First-principles data

r²SCAN gives SnHgAgLiS3Te (space group Cm, #8) an energy relative to the ordered P1 structure of 41.16 meV per atom. GGA-PBEsol predicts that infinite-layer NiYO2 has a speed of sound (shear waves, polycrystal) of 3.486 km s⁻¹ and an elastic Debye temperature θ_D of 519.0 K. r²SCAN gives V2NaS2O (space group P4/mmm, #123) a ΔE_f of -1.67 eV per atom. BEEF-vdW predicts that Al4CuNi (space group C2/m, #12) has a density of states N(E) averaged over approximately E_F ± 0.2 eV of 0.413 states/eV per atom. HSE predicts that Fe4La2AsPN2 (space group Amm2, #38) (no spin) has a cell volume per atom of 13.6 Å³/atom. LDA predicts that Ta2GaSe2 (space group R-3m) (+1.5% biaxial strain in the (0001) plane, other dimensions held) has a theoretical band-gap energy of 0.00 eV. rVV10 gives C13H10N4O5 (space group C2, #5) (at 2 GPa) a theoretical band-gap energy of 1.52 eV. M05-2X gives C4H5N2O3P (space group P21/c, #14) (at 3 GPa) a theoretical lowest direct bandgap of 6.812 eV. HSE gives CaSr2BaS4 (space group Cmmm, #65) (-1% biaxial strain in the (001) plane) a cell volume per atom of 27.3 Å³/atom. HSEsol gives V3CrP4 (space group Pm, #6) a theoretical band-gap energy of 0.00 eV. r²SCAN predicts that CdHgSSe (space group P3m1) (-2.4% biaxial strain in the (0001) plane, other dimensions held) (remark: without LO-TO splitting) has an ω_max(Γ) of 268 cm-1. LDA+U predicts that alpha-MnMoO4-type VCrO4 (at 4.5 GPa) has a net magnetization of 0.50 μB per atom. r²SCAN predicts that GaRhGd (space group P-62m, #189) (on the lattice of LaRhGa) has a theoretical band-gap energy of 0.00 eV. HSE predicts that SrMnZnAs (space group P4/nmm) has a theoretical band-gap energy of 0.00 eV. r²SCAN gives Ag2MgSiTe4 (space group I-42m, #121) (-1.5% uniaxial strain along [110], other dimensions held) a directionally averaged hole effective mass (harmonic mean) of 0.289 m_0, a strain energy E_s of 1.534 meV per atom and an applied uniaxial stress (σ > 0 for tension) of -1.035 GPa. LDA gives CrCdKBr6 (space group P312, #149) a maximum atom-resolved spin moment of 2.741 Bohr magnetons.